DFT results

- first intermediate in the aqueous cleavage of the Si-Si bond of SiF3-SiF3 (a cluster model of silicon) by OH⁻, 3 further explicit waters, etchant at 1 mol/L, associative path; at this point: adduct: B3LYP-D4/C-PCM Si(central)–Si(leaving) bond length 2.348 Å, d(Si–O) of the new bond 1.655 Å, ∠(new ligand–central atom–leaving group) 120 deg
- the second transition state in the aqueous oxidation of the Si-Si bond of Si(OH)F-Si on an edge of a ten-atom cage cut from silicon and capped with H, as on a (100) face (a cluster model of silicon) by peracetic acid with HF, 3 further explicit waters, etchant at 1 mol/L, its parts already together, multistep oxidation; at this point: H transfer: B3LYP-D4/C-PCM Si(central)–Si(leaving) bond length 2.365 Å, imaginary frequency magnitude 475 1/cm